DFT results

methylated amorphous SiO2 with 2.8 Si-CH3/nm² and 1.4 OH/nm² (model of SiOCH), tris(tert-butoxy)(hydroxy)silane adsorbed, in-plane cell area 1.45 nm², pressure of the gas 10 Pa by transition-state theory on rev-vdW-DF2//r2SCAN+rVV10 (remark: not checked against measurements; one patch of a glass that a learned potential made; the slab may have a lower form) -> log10 θ_mol,eq (fractional, non-reactive) at 250 °C -7.2
amorphous Si3N4 surface with 4.3 NH2 nm⁻² and 4.3 NH nm⁻², tricarbonyl(cycloheptatriene)molybdenum adsorbed on a full inhibitor layer of acetylacetone (enol) (bound by Hacac + NH2* → C5H7O2* + NH3; 3.4 per nm²), in-plane cell area 1.16 nm², pressure of the gas 10 Pa by transition-state theory on ωB97M-V//r2SCAN+rVV10 (remark: not checked against measurements; one patch of a glass that a learned potential made; the slab has a lower form; with estimated vibrations) -> log10 θ_mol,eq (fractional, non-reactive) at 250 °C -8.3
amorphous Al2O3 surface bearing 7.2 OH groups per nm², Si2H6 adsorbed, in-plane cell area 1.11 nm², pressure of the gas 10 Pa by transition-state theory on optB88-vdW//r2SCAN+rVV10 (remark: not checked against measurements; includes a surface proton's move; one patch of a glass that a learned potential made; the slab has a lower form) -> log10 θ_mol,eq (fractional, non-reactive) at 250 °C -5.8
clean W(110) surface, tetrakis(dimethylamido)hafnium adsorbed on a full inhibitor layer of benzaldehyde (bound by benzaldehyde → C7H5O* + ½ H2; 2.0 per nm²), less one molecule per cell,, in-plane cell area 1.48 nm², pressure of the gas 10 Pa by transition-state theory on optB88-vdW//r2SCAN+rVV10 (remark: not checked against measurements; with estimated vibrations) -> log10 θ_mol,eq (fractional, non-reactive) at 250 °C -0.5
clean Ru(0001) surface, dicarbonyl(cyclopentadienyl)(ethyl)ruthenium adsorbed, in-plane cell area 1.01 nm², pressure of the gas 10 Pa by transition-state theory on r2SCAN+rVV10 -> log10 θ_mol,eq (fractional, non-reactive) at 250 °C 0.0